First-principles data

| compound | space group | case | functional | remark | result | observed |
|---|---|---|---|---|---|---|
| Y3CuAg2Mg3 | No. 189 | - | r2SCAN | - | N(E) within ~0.2 eV of EF 0.789 states/eV per atom | - |
| Co2NiAl5 | No. 107 | +2.4% uniaxial strain along [100], other dimensions held | PBEsol | - | N(E) within ~0.2 eV of EF 0.535 states/eV per atom; strain energy 5.640 meV/atom; σ (uniaxial, tension positive) 6.066 GPa | - |
| Os2Co3Ge | P-3m1 | - | LDA | - | N(E) within ~0.2 eV of EF 1.301 states/eV per atom; spin polarization near the Fermi level -7.81 %; maximum site-projected spin moment 0.246 μB | - |
| PdAuIn | No. 74 | on the lattice of NiAuIn | PBEsol | doubtful | N(E) within ~0.2 eV of EF 0.342 states/eV per atom | - |
| In3GaN3Sb | No. 156 | +0.5% uniaxial strain along [0001] | r2SCAN+rVV10 | - | N(E) within ~0.2 eV of EF 0.175 states/eV per atom; strain energy 0.047 meV/atom; σ (uniaxial, tension positive) 0.373 GPa | - |
| Ta4Ir3 | No. 191 | on the lattice of Ta4Co3 | r2SCAN | - | N(E) within ~0.2 eV of EF 0.709 states/eV per atom | - |
| Au2In3Sb2 | No. 42 | at 2 GPa | PBEsol | - | N(E) within ~0.2 eV of EF 0.418 states/eV per atom | - |
| MgGa2Te4 | No. 97 | - | LDA | - | N(E) within ~0.2 eV of EF 0.113 states/eV per atom | - |
| BaSrMg2In6 | No. 21 | -3% biaxial strain in the (001) plane | HSE06 | - | N(E) within ~0.2 eV of EF 0.269 states/eV per atom; strain energy 15.29 meV/atom; mean in-plane stress (negative in compression) -2.989 GPa | - |
| D019 WIr3 | - | +0.8% biaxial strain in the (11-20) plane | MS2 | - | N(E) within ~0.2 eV of EF 0.537 states/eV per atom | - |
| CuIn5 | No. 123 | -4.5% biaxial strain in the (100) plane | vdW-DF3-opt1 | - | N(E) within ~0.2 eV of EF 0.414 states/eV per atom; mean in-plane stress (negative in compression) -2.535 GPa | - |
| TaOsAgO6 | P312 | +2% biaxial strain in the (0001) plane | PBEsol | - | N(E) within ~0.2 eV of EF 0.465 states/eV per atom; spin polarization near the Fermi level 25.30 %; maximum site-projected spin moment 1.177 μB; strain energy 7.299 meV/atom; mean in-plane stress (negative in compression) 4.977 GPa | - |
| La2CI2 | P-3m1 | on the lattice of Y2CI2 | rev-vdW-DF2 | - | N(E) within ~0.2 eV of EF 0.405 states/eV per atom; GH 29.95 GPa; Hill-averaged Young's modulus 79.14 GPa; C11 113.8 GPa; C12 55.57 GPa; C13 48.56 GPa | - |
| Sr2ZrTaO6 | No. 225 | - | WC | - | N(E) within ~0.2 eV of EF 0.193 states/eV per atom | - |
| Ti4AuAsC2 | No. 187 | on the lattice of Ti4AuAsN2 | r2SCAN | - | N(E) within ~0.2 eV of EF 0.653 states/eV per atom | - |
| Ti2TaSiGe5 | C2 | - | PBEsol | - | N(E) within ~0.2 eV of EF 0.322 states/eV per atom | - |
| ZrTaSTe3 | P3m1 | -3% biaxial strain in the (0001) plane | optB88-vdW | - | N(E) within ~0.2 eV of EF 0.668 states/eV per atom; mean in-plane stress (negative in compression) -3.312 GPa | - |
| YScAl6 | No. 123 | on the lattice of YScGa6 | r2SCAN | - | N(E) within ~0.2 eV of EF 0.292 states/eV per atom | - |
| LaMnO3 | Imma | - | PBEsol | - | N(E) within ~0.2 eV of EF 0.250 states/eV per atom; spin polarization near the Fermi level -15.11 %; maximum site-projected spin moment 3.368 μB | LaMnO3 (orthorhombic, Pnma): ordered moment = 3.7 μB (for Mn, 4.2 K) |
| CdLaAu2Zn2 | P-3m1 | +2.25% uniaxial strain along [11-20], other dimensions held | BLYP | - | N(E) within ~0.2 eV of EF 0.551 states/eV per atom | - |
| Ta8Cr | No. 139 | - | LDA | - | N(E) within ~0.2 eV of EF 1.207 states/eV per atom | - |
| BaSrCdLaTe4 | No. 10 | - | HISS | - | N(E) within ~0.2 eV of EF 0.459 states/eV per atom | - |
| AsSb | No. 12 | - | WC | - | N(E) within ~0.2 eV of EF 0.080 states/eV per atom | - |
| Zr2Ta3Cr | No. 166 | - | LDA | - | N(E) within ~0.2 eV of EF 1.550 states/eV per atom | - |
| Ca5PdAg4 | No. 123 | -0.5% uniaxial strain along [100] | MS-B86bl | - | N(E) within ~0.2 eV of EF 0.574 states/eV per atom | - |
| HfTi3C4 | No. 47 | - | r2SCAN | - | N(E) within ~0.2 eV of EF 0.252 states/eV per atom | - |
| FeV3P4 | No. 6 | - | r2SCAN | doubtful | N(E) within ~0.2 eV of EF 0.430 states/eV per atom; spin polarization near the Fermi level 7.90 %; maximum site-projected spin moment 1.837 μB | - |
| Nb2AuC | No. 194 | +3% biaxial strain in the (11-20) plane, other dimensions held | r2SCAN | - | N(E) within ~0.2 eV of EF 0.549 states/eV per atom; strain energy 35.55 meV/atom; mean in-plane stress (negative in compression) 11.90 GPa | - |
| YCo | Cmcm | -2% uniaxial strain along [100] | WC | - | N(E) within ~0.2 eV of EF 0.901 states/eV per atom; Fermi-surface average of vF 1.741 10⁵ m/s; strain energy 1.440 meV/atom; σ (uniaxial, tension positive) -1.112 GPa | - |
| Pt2Cu3 | I4/mmm | on the lattice of Au2Cu3 | r2SCAN | - | N(E) within ~0.2 eV of EF 0.458 states/eV per atom | - |
| Nb3Co2NiSi3 | No. 156 | -1% uniaxial strain along [0001] | r2SCAN | - | N(E) within ~0.2 eV of EF 0.388 states/eV per atom; strain energy 1.050 meV/atom; σ (uniaxial, tension positive) -1.855 GPa | - |
| Ni3B2 | No. 71 | - | r2SCAN+rVV10 | - | N(E) within ~0.2 eV of EF 0.367 states/eV per atom | - |